Formula  Symmetry  Method  Mean atomic volume [Å3/atom]
Hf4CN3  R-3m  DFT-PBEsol  11.6